{"formula": "wurtzite AlN co-doped with B (8.33% of cation sites) and Y (8.33% of cation sites)", "case": "zero external stress, random alloy modelled by one Al40B4Y4N48 SQS", "xc": "r2SCAN", "static relative permittivity ε_r normal to c at constant strain": 9.36, "static relative permittivity ε_r along c at constant strain": 10.71}
{"formula": "O-deficient orthorhombic Pca2_1 ZrO2 with uncompensated vacancies on 6.25% of the O sites", "case": "Zr32O60 cell relaxed to zero stress, spatially uniform P reversal passing through the tetragonal configuration", "xc": "r2SCAN+rVV10", "average anion displacement during polarization switching, measured against the cations [angstrom]": 0.656, "path-averaged effective charge of an anion [e]": -1.97}